Relaxed structures from a DFT study of B on Ga's site at the As core of the 90° Shockley partial in GaAs (F-43m)

They can include metastable forms and reference structures, such as a clean host or a free molecule. Learned potentials proposed many of the starting structures, and made any amorphous part.

The defect in the dipole's cell (As288BGa287, charge +2), relaxed in r2SCAN:
576
Lattice="19.6274 -19.6999 0.0151 21.968 19.6999 -0.0305 0 0 16.0337" pbc="T T T"
Ga 22.726 -15.99 0.009
As 22.625 -13.536 0.006
Ga 18.005 -12.708 0.008
As 10.984 -10.265 0.019
As 17.978 -10.248 0.006
As 24.881 -10.235 0.001
Ga 20.298 -9.431 0.002
As 27.203 -6.992 0.002
Ga 8.601 -6.135 0.016
Ga 15.707 -6.146 0.002
As 29.562 -3.752 0.015
As 8.51 -3.67 0.018
As 15.826 -3.685 0.001
As 22.766 -3.694 -0.001
Ga 3.814 -2.878 0.01
Ga 18.187 -2.872 0.004
Ga 25.084 -2.869 -0.005
As 18.519 -0.425 0.004
Ga 1.114 0.419 0.007
As 35.45 2.82 -0.002
As 21.138 2.871 -0.003
As 14.348 3.008 -0.001
Ga 23.473 3.705 -0.007
Ga 37.76 3.709 -0.017
Ga 16.641 3.757 -0.001
As 30.604 6.085 0.025
As 16.705 6.19 0.007
As 23.581 6.159 -0.003
Ga 32.94 6.944 -0.004
Ga 19.002 6.993 -0.001
Ga 25.915 6.963 0
As 19.019 9.438 0.003
As 25.949 9.427 -0.003
Ga 14.416 10.215 0.02
Ga 28.276 10.246 0.008
Ga 21.319 10.26 -0.007
As 14.346 12.65 0.031
As 21.276 12.716 -0.01
As 28.249 12.715 -0.007
Ga 23.582 13.534 -0.013
As 23.476 15.993 -0.025
Ga 18.849 16.793 -0.024
As 3.467 -0.422 0.059
Ga 7.896 0.424 0.07
Ga 30.589 3.595 0.073
Ga 31.872 -3.025 0.213
Ga 13.897 0.623 0.248
As 32.429 -0.636 0.718
Ga 11.622 0.62 1.334
As 34.724 -0.622 1.735
Ga 12.181 -6.068 1.949
As 12.237 -3.579 1.864
As 28.788 -0.489 1.944
Ga 24.324 0.421 1.931
As 10.964 2.939 1.904
As 16.987 -16.82 2.006
Ga 19.29 -15.984 2.011
As 19.172 -13.533 2.01
As 26.043 -13.503 1.991
Ga 14.475 -12.749 2.013
Ga 21.476 -12.711 2.008
As 14.472 -10.266 2.008
As 21.442 -10.258 2.007
As 28.306 -10.256 1.993
Ga 30.611 -9.493 1.998
Ga 9.819 -9.407 2.027
Ga 16.807 -9.436 2.012
Ga 23.744 -9.433 2.008
As 30.59 -7.071 1.971
As 16.854 -6.967 2.016
As 23.776 -6.982 2.006
As 9.832 -6.912 2.015
Ga 19.196 -6.156 2.005
Ga 26.079 -6.176 2.004
As 5.024 -3.683 2.023
As 19.307 -3.694 2.017
As 26.165 -3.722 2
Ga 35.103 -3.04 2.006
Ga 21.645 -2.864 2.002
Ga 28.47 -2.944 2.016
Ga 14.674 -2.821 1.986
As 21.966 -0.415 1.982
Ga 17.482 0.43 2.025
Ga 39.28 0.429 1.963
As 4.238 2.871 1.998
As 17.71 2.88 2.007
As 24.636 2.866 1.984
Ga 27.015 3.649 1.99
Ga 34.159 3.566 2.004
Ga 20.02 3.704 2.004
Ga 6.488 3.762 1.962
Ga 13.205 3.846 1.972
As 27.092 6.121 1.996
As 34.105 6.067 1.992
As 20.124 6.157 2.005
As 13.254 6.267 1.993
Ga 29.44 6.926 2.035
Ga 8.699 7.017 1.952
Ga 15.567 6.994 2.009
Ga 22.435 6.984 2.002
As 15.567 9.428 2.021
As 22.469 9.442 2.001
As 29.466 9.416 2.011
Ga 17.861 10.244 2.005
Ga 24.787 10.258 2.001
As 17.803 12.69 1.993
As 24.757 12.722 1.995
Ga 20.097 13.519 1.989
Ga 27.077 13.552 2
As 20.004 15.974 1.981
Ga 22.287 16.807 1.977
As 21.974 19.267 1.975
Ga 32.876 -6.307 2.106
Ga 7.344 -2.815 2.06
As 15.175 -0.398 2.07
Ga 4.638 0.427 2.057
As 31.711 2.76 2.132
As 32.853 -3.877 2.238
As 7.027 -0.357 2.199
Ga 31.032 0.387 2.448
As 11.756 -0.369 3.671
Ga 11.171 -2.771 3.919
As 38.083 -0.434 3.907
Ga 27.645 0.394 3.9
Ga 35.696 0.412 3.872
Ga 9.855 3.815 3.936
As 20.441 -16.826 4.014
Ga 22.728 -15.988 4.016
As 15.68 -13.546 4.013
As 22.617 -13.542 4.013
Ga 18.001 -12.718 4.013
Ga 24.906 -12.718 4.009
As 10.987 -10.272 4.025
As 17.975 -10.26 4.013
As 24.865 -10.275 4.01
Ga 27.159 -9.479 4.002
Ga 13.31 -9.398 4.005
Ga 20.294 -9.441 4.012
As 20.334 -6.984 4.012
As 27.161 -7.048 4.008
As 13.335 -6.906 3.986
Ga 29.468 -6.337 4.013
Ga 22.647 -6.156 4.009
Ga 15.694 -6.117 4.021
Ga 8.673 -6.028 4.025
As 29.461 -3.926 4.004
As 36.235 -3.77 4.029
As 22.76 -3.701 4.006
As 15.779 -3.647 4.032
As 8.694 -3.514 4.028
Ga 3.787 -2.892 4.016
Ga 18.163 -2.855 4.018
Ga 25.075 -2.88 4.001
As 3.455 -0.433 4.015
As 25.343 -0.428 3.972
Ga 1.129 0.422 3.992
Ga 20.865 0.421 4.016
As 28.152 2.816 4.022
As 14.279 2.905 3.966
As 21.151 2.87 4.002
As 35.422 2.853 3.991
As 7.574 2.991 3.988
Ga 16.582 3.703 4.005
Ga 23.489 3.698 3.994
Ga 37.759 3.697 3.974
As 9.843 6.24 3.95
As 16.672 6.154 4.015
As 23.595 6.158 3.999
Ga 32.944 6.934 4.006
Ga 12.132 7.035 4.008
Ga 18.976 6.969 4.006
Ga 25.931 6.968 4.001
As 19 9.421 4.007
As 25.971 9.441 3.999
As 12.119 9.46 4.013
Ga 14.432 10.199 4.039
Ga 21.302 10.249 4.004
Ga 28.302 10.281 4.008
As 21.253 12.705 3.998
As 28.306 12.769 3.997
Ga 16.674 13.479 4.017
Ga 23.562 13.522 3.994
As 23.456 15.979 3.984
Ga 18.85 16.814 3.977
As 18.507 -0.409 4.065
Ga 14.055 0.436 4.061
Ga 30.574 3.601 4.128
As 30.6 6.087 4.07
As 14.405 12.626 4.077
Ga 31.67 -3.048 4.241
Ga 8.051 0.607 4.262
As 31.153 -0.646 4.768
Ga 10.321 0.613 5.354
As 28.851 -0.635 5.76
As 34.783 -0.484 5.921
Ga 39.252 0.418 5.923
As 10.942 2.934 5.917
As 16.964 -16.827 6.013
Ga 19.274 -15.994 6.017
As 19.163 -13.541 6.021
As 26.043 -13.502 6.025
Ga 14.513 -12.706 6.018
Ga 21.469 -12.72 6.02
As 21.434 -10.266 6.02
As 28.308 -10.255 6.007
As 14.491 -10.238 6.007
Ga 30.606 -9.47 6.041
Ga 9.82 -9.411 6.029
Ga 16.823 -9.426 6.017
Ga 23.735 -9.444 6.013
As 16.867 -6.964 6.015
As 23.763 -6.996 6.017
As 9.832 -6.916 6.027
Ga 19.205 -6.154 6.022
Ga 26.066 -6.206 6.014
Ga 12.179 -6.069 6.008
As 26.127 -3.761 6.014
As 5.003 -3.708 6.012
As 19.317 -3.696 6.013
As 12.228 -3.574 6.005
Ga 28.426 -3.038 5.989
Ga 21.655 -2.869 6.014
Ga 35.078 -2.947 6.016
Ga 7.315 -2.838 6.013
As 21.975 -0.42 6.017
Ga 4.485 0.43 6.039
Ga 24.3 0.433 5.997
As 4.234 2.882 6.007
As 17.693 2.871 6.01
As 24.619 2.875 6.008
Ga 20.015 3.692 6.003
Ga 26.982 3.675 6.007
Ga 34.24 3.684 6.035
Ga 6.499 3.763 6.019
Ga 13.227 3.751 5.981
As 20.12 6.15 6.007
As 27.081 6.14 6.015
As 34.159 6.146 6.009
As 13.242 6.2 6.01
Ga 8.704 7.011 5.97
Ga 15.548 6.974 6.023
Ga 22.435 6.973 6.002
Ga 29.423 6.956 6.048
As 15.561 9.413 6.047
As 22.467 9.432 6.004
As 29.459 9.435 6.021
Ga 17.859 10.226 6.015
Ga 24.785 10.245 6.002
As 17.811 12.671 6.022
As 24.749 12.708 5.995
Ga 20.098 13.524 6.005
Ga 27.068 13.531 5.994
As 20.004 15.983 5.987
Ga 22.288 16.817 5.987
As 21.98 19.278 5.96
As 30.588 -7.045 6.08
Ga 32.885 -6.294 6.099
Ga 14.639 -2.792 6.056
As 6.782 -0.416 6.099
Ga 17.33 0.428 6.066
As 31.913 2.817 6.148
As 32.867 -3.861 6.171
As 14.93 -0.337 6.193
Ga 32.555 0.436 6.452
As 10.19 -0.4 7.676
Ga 10.828 -2.799 7.92
As 25.502 -0.429 7.94
Ga 27.907 0.377 7.913
Ga 35.936 0.388 7.877
Ga 9.872 3.785 7.935
As 20.437 -16.826 8.022
Ga 22.726 -15.989 8.026
As 15.686 -13.533 8.026
As 22.625 -13.536 8.024
Ga 18.006 -12.708 8.028
Ga 24.905 -12.674 8.018
As 10.984 -10.264 8.037
As 17.979 -10.247 8.027
As 24.881 -10.235 8.02
Ga 13.317 -9.425 8.015
Ga 20.299 -9.43 8.027
Ga 27.183 -9.435 8.011
As 20.354 -6.972 8.034
As 27.204 -6.991 8.022
As 13.358 -6.949 7.993
Ga 22.682 -6.153 8.041
Ga 8.601 -6.135 8.031
Ga 15.708 -6.146 8.02
As 29.565 -3.753 8.033
As 36.223 -3.795 8.006
As 8.51 -3.67 8.034
As 15.826 -3.685 8.016
As 22.77 -3.693 8.024
Ga 3.814 -2.878 8.027
Ga 18.187 -2.872 8.021
Ga 25.09 -2.868 8.016
As 18.519 -0.425 8.018
As 38.233 -0.442 7.962
Ga 1.114 0.419 8.024
Ga 20.846 0.425 8.001
As 28.19 2.823 7.991
As 35.452 2.822 8.017
As 7.626 2.892 8.002
As 21.139 2.872 8.011
As 14.348 3.007 8.012
Ga 23.473 3.705 8.009
Ga 37.762 3.71 8.002
Ga 16.64 3.756 8.014
As 30.604 6.088 8.046
As 9.837 6.215 7.97
As 16.705 6.189 8.022
As 23.582 6.159 8.013
Ga 32.941 6.945 8.015
Ga 12.123 7.027 8.018
Ga 19.002 6.993 8.014
Ga 25.915 6.963 8.017
As 19.019 9.438 8.018
As 25.949 9.427 8.013
As 12.104 9.468 8.047
Ga 28.276 10.246 8.024
Ga 21.319 10.26 8.009
As 21.276 12.716 8.004
As 28.249 12.715 8.008
Ga 16.647 13.463 8.025
Ga 23.582 13.534 8.001
As 23.476 15.993 7.992
Ga 18.848 16.792 7.995
Ga 29.502 -6.204 8.12
As 3.467 -0.421 8.077
Ga 7.896 0.425 8.087
Ga 30.589 3.6 8.103
Ga 14.415 10.217 8.053
As 14.346 12.652 8.12
Ga 31.873 -3.021 8.229
Ga 13.897 0.623 8.261
As 32.433 -0.633 8.734
Ga 11.622 0.618 9.351
As 34.727 -0.619 9.752
As 12.236 -3.579 9.88
Ga 24.32 0.423 9.948
As 10.965 2.936 9.921
As 16.991 -16.817 10.024
Ga 19.294 -15.98 10.029
As 19.178 -13.529 10.028
As 26.046 -13.498 10.008
Ga 14.474 -12.751 10.031
Ga 21.482 -12.705 10.027
As 14.471 -10.267 10.026
As 21.454 -10.252 10.028
As 28.306 -10.256 10.011
Ga 9.818 -9.407 10.045
Ga 16.806 -9.436 10.031
Ga 23.757 -9.424 10.031
As 16.849 -6.967 10.037
As 23.831 -6.976 10.05
As 9.83 -6.912 10.032
Ga 19.189 -6.155 10.031
Ga 12.179 -6.069 9.965
As 5.025 -3.682 10.039
As 19.305 -3.693 10.035
As 26.171 -3.723 10.022
Ga 35.106 -3.036 10.027
Ga 21.643 -2.861 10.021
Ga 14.673 -2.823 10.001
As 28.797 -0.543 9.982
As 21.963 -0.412 9.999
Ga 17.481 0.429 10.04
Ga 39.283 0.431 9.981
As 4.24 2.875 10.015
As 17.711 2.878 10.021
As 24.634 2.867 10.002
Ga 34.157 3.562 10.023
Ga 20.021 3.703 10.018
Ga 27.012 3.652 10.014
Ga 6.49 3.766 9.981
Ga 13.209 3.831 9.994
As 27.09 6.123 10.016
As 34.104 6.064 10.01
As 13.265 6.247 10.022
As 20.126 6.156 10.018
Ga 8.702 7.016 9.97
Ga 15.574 6.989 10.029
Ga 22.436 6.984 10.017
As 15.576 9.422 10.043
As 22.471 9.442 10.016
As 29.464 9.418 10.029
Ga 17.869 10.239 10.025
Ga 24.788 10.26 10.016
As 17.825 12.686 10.022
As 24.76 12.723 10.009
Ga 20.113 13.52 10.009
Ga 27.079 13.553 10.015
As 20.008 15.975 9.998
Ga 22.289 16.811 9.994
As 21.977 19.271 9.995
Ga 30.583 -9.432 10.075
Ga 26.155 -6.176 10.062
Ga 28.495 -3.023 10.073
Ga 7.345 -2.815 10.076
As 15.175 -0.402 10.082
Ga 4.639 0.429 10.074
Ga 29.438 6.928 10.055
Ga 32.813 -6.298 10.18
As 7.028 -0.357 10.216
As 31.709 2.747 10.155
As 30.468 -6.984 10.269
As 32.854 -3.871 10.256
Ga 31.032 0.366 10.471
As 11.757 -0.371 11.688
Ga 11.171 -2.773 11.936
As 38.085 -0.433 11.925
Ga 27.643 0.378 11.911
Ga 35.697 0.411 11.889
As 20.451 -16.815 12.031
Ga 22.739 -15.972 12.033
As 15.681 -13.545 12.03
As 22.639 -13.519 12.03
Ga 18.003 -12.717 12.03
Ga 24.931 -12.681 12.026
As 10.984 -10.274 12.042
As 17.978 -10.258 12.03
As 24.914 -10.225 12.028
Ga 13.307 -9.4 12.022
Ga 20.297 -9.439 12.029
Ga 27.221 -9.41 12.02
As 20.342 -6.982 12.029
As 27.438 -6.955 12.027
As 13.329 -6.908 12.002
B 29.465 -6.289 12.034
Ga 22.659 -6.156 12.026
Ga 15.686 -6.117 12.038
Ga 8.673 -6.028 12.042
As 29.47 -4.167 12.037
As 36.24 -3.771 12.045
As 22.759 -3.7 12.022
As 15.776 -3.646 12.048
As 8.694 -3.514 12.045
Ga 3.79 -2.89 12.033
Ga 18.158 -2.854 12.035
Ga 25.074 -2.881 12.018
As 3.457 -0.431 12.032
As 25.337 -0.429 11.988
Ga 1.135 0.43 12.009
Ga 20.861 0.424 12.032
As 28.15 2.803 12.039
As 14.286 2.89 11.983
As 21.149 2.872 12.019
As 35.424 2.852 12.008
As 7.574 2.991 12.005
Ga 16.586 3.697 12.022
Ga 23.485 3.7 12.01
Ga 37.761 3.698 11.991
Ga 9.857 3.812 11.953
As 16.68 6.147 12.031
As 9.845 6.237 11.966
As 23.594 6.16 12.016
Ga 32.941 6.93 12.023
Ga 12.136 7.023 12.024
Ga 18.983 6.965 12.023
Ga 25.928 6.974 12.017
As 12.127 9.446 12.029
As 19.01 9.415 12.024
As 25.97 9.446 12.016
Ga 21.309 10.248 12.021
Ga 28.301 10.283 12.025
As 21.268 12.704 12.015
As 28.306 12.771 12.014
Ga 16.686 13.48 12.033
Ga 23.573 13.523 12.011
As 23.459 15.981 12.001
Ga 18.855 16.815 11.994
As 18.503 -0.407 12.082
Ga 14.058 0.425 12.077
Ga 30.569 3.594 12.143
As 30.597 6.082 12.086
Ga 14.437 10.198 12.055
As 14.418 12.624 12.093
Ga 31.639 -3.124 12.26
Ga 8.051 0.606 12.279
As 31.135 -0.71 12.773
Ga 10.321 0.611 13.371
As 30.469 -6.964 13.821
As 28.835 -0.697 13.751
As 34.781 -0.489 13.935
Ga 39.253 0.42 13.94
As 10.943 2.931 13.934
As 16.968 -16.826 14.029
Ga 19.278 -15.991 14.033
As 19.168 -13.537 14.036
As 26.046 -13.497 14.042
Ga 14.508 -12.711 14.034
Ga 21.475 -12.715 14.035
As 21.444 -10.261 14.033
As 28.309 -10.258 14.024
As 14.488 -10.242 14.023
Ga 9.819 -9.411 14.045
Ga 16.819 -9.427 14.032
Ga 23.747 -9.436 14.024
Ga 30.581 -9.414 14
As 16.861 -6.965 14.028
As 23.816 -6.992 14.007
As 9.83 -6.917 14.044
Ga 19.197 -6.154 14.03
Ga 26.14 -6.207 13.99
Ga 12.176 -6.069 14.026
As 26.123 -3.766 14.029
As 5.004 -3.708 14.03
As 19.313 -3.696 14.028
As 12.227 -3.575 14.022
Ga 28.438 -3.113 13.978
Ga 21.65 -2.866 14.027
Ga 35.083 -2.949 14.029
Ga 7.316 -2.838 14.031
As 21.969 -0.418 14.031
Ga 24.294 0.434 14.011
As 4.236 2.886 14.024
As 17.694 2.869 14.03
As 24.616 2.876 14.023
Ga 13.232 3.735 13.994
Ga 20.015 3.692 14.022
Ga 26.978 3.68 14.015
Ga 34.232 3.672 14.049
Ga 6.5 3.766 14.034
As 20.122 6.149 14.027
As 27.078 6.143 14.028
As 34.155 6.137 14.025
As 13.254 6.179 14.014
Ga 8.707 7.008 13.986
Ga 15.555 6.969 14.036
Ga 22.436 6.973 14.021
As 22.469 9.432 14.023
As 29.458 9.435 14.037
Ga 17.867 10.221 14.028
Ga 24.786 10.247 14.02
As 17.832 12.666 14.026
As 24.752 12.709 14.014
Ga 20.113 13.525 14.018
Ga 27.07 13.532 14.012
As 20.008 15.984 14.003
Ga 22.291 16.82 14.003
As 21.983 19.281 13.974
Ga 32.82 -6.291 14.057
Ga 14.638 -2.794 14.075
As 6.782 -0.416 14.115
Ga 4.486 0.433 14.055
Ga 17.329 0.428 14.085
Ga 29.422 6.955 14.063
As 15.571 9.407 14.057
As 32.873 -3.864 14.191
As 14.93 -0.34 14.213
As 31.906 2.79 14.154
Ga 32.54 0.4 14.454
As 10.19 -0.4 15.694
Ga 10.828 -2.799 15.938
Ga 27.898 0.378 15.895
Ga 35.93 0.385 15.893
As 20.437 -16.826 16.039
As 15.685 -13.534 16.041
Ga 24.905 -12.675 16.035
Ga 13.316 -9.426 16.031
Ga 27.183 -9.436 16.026
As 20.352 -6.973 16.03
As 13.358 -6.949 16.01
Ga 22.681 -6.154 16.018
Ga 29.5 -6.204 15.972
As 36.225 -3.797 16.018
As 25.496 -0.43 15.951
As 38.23 -0.442 15.976
Ga 20.846 0.425 16.02
As 28.188 2.824 15.988
As 7.626 2.892 16.018
Ga 9.871 3.784 15.951
As 9.837 6.214 15.985
Ga 12.123 7.025 15.997
As 12.106 9.465 15.989
Ga 16.647 13.462 16.005
